r²SCAN run on Mo2W5(100) surface (Fmmm, no. 69), 6.4 Å film (remark: doubtful: it includes the strain energy of another functional's geometry) finished: γ_surf = 3.97 J/m2
PBEsol run on W2MoTa2HfC6 (Pm, no. 6) finished: ρ_calc = 13.83 g/cm^3, average distance from each atom to its closest neighbor = 2.166 Å, lattice parameter along the a axis = 5.402 Å, cell length b = 3.121 Å, c = 7.664 Å, conventional unit cell angle β = 90.38 degrees
MACE-MPA-0 (machine-learned potential) run on NbZrPbSrO6 (P2/m, no. 10) finished: bulk elastic modulus = 143 GPa
r²SCAN run on ilmenite NaBiO3 (R-3), (11-20) surface, 11.2 Å film finished: γ_surf = 1.03 J/m2
PBE run on ordered Ge0.3Si0.7 (P1, no. 1), neutral Ge vacancy (site 2 of 3), 30-atom cell finished: mean radial displacement of the defect's first coordination shell (positive outward) = -0.341 Å, maximum displacement of a host atom from its unrelaxed position = 0.456 Å
PBEsol run on δ-MoN (P63mc, no. 186) finished: electronic density of states near the Fermi level (within about 0.4 eV) = 0.401 states/eV per atom
PBEsol run on LiRh (P-6m2), neutral Rh vacancy, 36-atom cell finished: mean radial displacement of the defect's first coordination shell (positive outward) = -0.007 Å, maximum displacement of a host atom from its unrelaxed position = 0.051 Å
r²SCAN run on CoCl2 (C2/m, no. 12), neutral Co vacancy, 36-atom cell finished: cell spin magnetic moment = 5 μ_B, maximum atom-resolved spin moment = 2.695 μ_B
r2SCAN+rVV10 run on MoTaN2 (P63/mmc, no. 194), O atom occupying a N lattice site, 6.25% O (remark: doubtful: the cells may differ in a second way, such as a distortion that only some of them made, so their differences needn't come from the stated change) finished: electronic density of states near the Fermi level (within about 0.4 eV) = 0.233 states/eV per atom
AM05 run on full-Heusler SnCo2V finished: magnetic moment per atom = 0.74 μB per atom [experimental value: saturation moment per atom = 0.302 μB (L2_1 Heusler)]
PBE run on α-GeTe(11-20) surface, 4.2 Å film finished: electron affinity (EA) = 4.07 eV [experimental value: GeTe (R3m): electron affinity = 4.2 eV (2e+20 carriers per cm³, from Al-Al2O3-GeTe junction, tunnelling)]
PBE run on GeSi2C2Sn (P3m1, no. 156), As atom occupying a Sn lattice site (site 1 of 2), 12.5% As finished: electronic density of states near the Fermi level (within about 0.4 eV) = 0.132 states/eV per atom
PET-OMAD-S (machine-learned potential) run on AgInTe2(100) surface (P-421m, no. 113), 11.0 Å film finished: γ_surf = 0.25 J/m2
PBEsol run on FeNiB2 (Pmn21), (010) surface, 10.2 Å film (remark: doubtful) finished: average distance from each atom to its closest neighbor = 1.940 Å, extent of the slab's atomic coordinates along the surface normal = 9.058 Å, minimum interatomic distance = 1.809 Å
PBE run on Co2Cu (P2/m) finished: formation energy per atom = 0.13 eV atom⁻¹
PET-OMat-S (machine-learned potential) run on Ga2InSb3(11-20) surface (P3m1, no. 156), 4.4 Å film finished: γ_surf = 0.33 J/m2
GLLB-SC run on As4P3Br3 (Cm) finished: CBM effective mass = 0.29 m0
r²SCAN run on TaMoO4 (P-421m, no. 113) finished: electronic density of states near the Fermi level (within about 0.4 eV) = 0.374 states/eV per atom
PBE run on ScBi2SbTe6 (Cm) (remark: doubtful: it includes the strain energy of another functional's geometry) finished: formation energy per atom = -0.43 eV atom⁻¹
PBEsol run on VGaC2(11-20) surface (R3m, no. 160), 9.8 Å film finished: electron affinity (EA) = 3.94 eV
LAK run on In2GaAs3 (Cc) (remark: doubtful: it includes the strain energy of another functional's geometry) finished: formation energy per atom = -0.44 eV atom⁻¹
PET-OMat-S (machine-learned potential) run on Cu2Co(0001) surface (P-3m1, no. 164), 6.3 Å film finished: γ_surf = 1.51 J/m2
RPBE run on zinc-blende CdTe (F-43m) finished: Voigt–Reuss–Hill shear modulus = 11.52 GPa, Hill-averaged Young's modulus = 30.22 GPa, C11 = 36.48 GPa, C12 = 21.92 GPa, C44 = 15.66 GPa, Poisson's ratio (Voigt–Reuss–Hill average) = 0.312 [experimental value: shear modulus = 14.2 GPa, Young's modulus = 37 GPa (zincblende), C11 = 53.3 GPa (cubic, single crystal, 300 K, ultrasonic or resonance frequency), C12 = 36.8 GPa (298 K), C44 = 19.9 GPa (cubic, single crystal), Poisson's ratio = 0.4]
SevenNet-l3i5 (machine-learned potential) run on RuNiGe2 (P21), (001) surface, 14.2 Å film finished: γ_surf = 1.48 J/m2
vdW-DF-C09 run on SnMn3(0001) surface (P63/mmc, no. 194), 6.4 Å film (remark: doubtful: it includes the strain energy of another functional's geometry) finished: γ_surf = 2.25 J/m2
MACE-MPA-0 (machine-learned potential) run on Nb2HfCN2(10-10) surface (P-3m1, no. 164), 10.9 Å film finished: γ_surf = 2.16 J/m2
HSE06 run on Cd6S5Se (P3m1, no. 156), As atom occupying a S lattice site (site 5 of 5), 20% As (remark: doubtful) finished: cell spin magnetic moment = 0.000 μ_B, maximum atom-resolved spin moment = 0.000 μ_B
SevenNet-l3i5 (machine-learned potential) run on CrMoB4 (R-3m, no. 166) finished: C44 = 137.9 GPa
r²SCAN run on karrooite (Ti2MgO5) finished: computed band-gap energy = 3.25 eV [experimental value: band gap = 3.6 eV (298 K)]
r2SCAN+D3(BJ) run on Hf2Se3S3 (Pm), sheet, 1 layer (remark: doubtful) finished: electron affinity (EA) = 5.49 eV
SevenNet-l3i5 (machine-learned potential) run on CoFeSi4 (R-3m, no. 166), neutral antisite Fe on the Co sublattice, 24-atom cell, from the pure elements finished: formation energy = 0.31 eV
HSE06 run on BiSbSeTe2 (R3m), sheet, 2 layers finished: computed smallest valence-to-conduction band gap at the same k-point = 0.699 eV